Task: estimate the GGA-PBEsol result for hexagonal FeCoPt2Ni2 intermetallic in P-6m2 (at a pressure of 6 GPa).
Answer: volume 12 Å³ per atom